Computed values

Formula	Symmetry	Case	Method	Remark	Substitution energy [eV]
Mg₂NbRh₄In	P4/mmm	Rh-site Ni, 1 of 16 replaced	GGA-PBEsol	-	0.98
Ti₅In₂Bi	I4/mmm	In-site Cd, 1 of 8 replaced	GGA-PBEsol	-	0.41
CaPtAl₄	P2₁/m	Al-site Pb (4-fold site), 1 of 16 replaced	SCAN+rVV10	doubtful: it includes the strain energy of another functional's geometry	1.56
InAl₅As₆	C2	In-site Ga, 1 of 4 replaced	PBEsol+D3	doubtful: it includes the strain energy of another functional's geometry	-0.23
CaRh3Ga2	P6/mmm	Pb substituting for Ga, 1 in 12	r2SCAN meta-GGA	-	1.60
EuHgGeSe₄	Ama2	Ge-site Al, 1 of 4 replaced	GGA-PBEsol	-	-1.61
SrCa₂LaIr	P2/m	Ir-site Pt, 1 of 6 replaced	BEEF-vdW	doubtful: it includes the strain energy of another functional's geometry	-0.97
In₂GaTe₂Se	C2	Se-site S, 1 of 5 replaced	HSE06 hybrid DFT	-	0.16
ordered Cd₀.₇₅Zn₀.₂₅S	P4̄m2	Cd-site Hg (site 2 of 2), 1 of 12 replaced	r2SCAN meta-GGA	-	1.22
PbZrO₃	Pbam	Zr-site Ti, 1 of 8 replaced	SevenNet-0 (machine-learned potential)	-	0.86
1T-TiS₂	P3̄m1	Ti-site Au, 1 of 9 replaced	PET-OMat-S+D3(BJ) (machine-learned potential)	-	5.21
Zr₅Te₆	P3̄m1	Zr-site Sb (site 1 of 4), 1 of 15 replaced	DFT-LDA	doubtful: it includes the strain energy of another functional's geometry	3.38